Formula, Space group, System, Theory, Remark, Result
orthorhombic VW, "Cmmm, no. 65", -, DFT-PBEsol, -, density of states within about 0.2 eV of the Fermi energy 0.868 states/eV per atom; average vF 5.021 10⁵ m/s
monoclinic HfZrSe3Te, "P2_1/m, no. 11", "freestanding sheet, 1 layer", optB88-vdW, doubtful, density of states within about 0.2 eV of the Fermi energy 0.108 states/eV per atom
monoclinic CoNiSi2, "P2_1, no. 4", "(1 0 0) surface plane, 13.2 Å film", DFT-PBEsol, -, density of states within about 0.2 eV of the Fermi energy 0.346 states/eV per atom
C11b NbSi2, -, "(0 0 1) surface plane, 16.3 Å film", PW91, -, density of states within about 0.2 eV of the Fermi energy 0.326 states/eV per atom
L12 PtNi3, -, -, WC, -, density of states within about 0.2 eV of the Fermi energy 1.634 states/eV per atom; spin polarisation near the Fermi level -67.23 %; largest local magnetic moment (spin contribution) 0.702 Bohr magnetons
orthorhombic HfW, "Cmmm, no. 65", "(1 0 0) surface plane, 10.0 Å film", DFT-PBE, -, density of states within about 0.2 eV of the Fermi energy 1.367 states/eV per atom
ScHfCo2, Fm-3m, "(110) surface, 6.7 Å film", DFT-PBE, -, density of states within about 0.2 eV of the Fermi energy 0.798 states/eV per atom; largest local magnetic moment (spin contribution) 0.015 Bohr magnetons; spin polarisation near the Fermi level -0.45 %
orthorhombic CoWP, "Pnma, no. 62", "(0 0 1) surface plane, 10.0 Å film", DFT (LDA), -, density of states within about 0.2 eV of the Fermi energy 0.630 states/eV per atom
Pd2Ni3, -, "(100) surface slab, about 7 Å thick ({211} on the underlying cubic axes), with In for the outermost Pd", DFT-PBE, -, density of states within about 0.2 eV of the Fermi energy 1.374 states/eV per atom; spin polarisation near the Fermi level -66.08 %; largest local magnetic moment (spin contribution) 0.577 Bohr magnetons
WP2, C2/m, "(100) surface, 11.1 Å film", DFT-PBEsol, -, density of states within about 0.2 eV of the Fermi energy 0.432 states/eV per atom
TaGe2, -, "(0001) surface slab, about 9 Å thick, with Nb for the outermost Ta", DFT-PBEsol, "doubtful: the average over energy may be far from the value at the Fermi level itself, and can even change the other way", density of states within about 0.2 eV of the Fermi energy 0.715 states/eV per atom
rock-salt ScN, -, "(1 1 0) surface plane, 11.2 Å film", DFT-PBE, doubtful, density of states within about 0.2 eV of the Fermi energy 0.051 states/eV per atom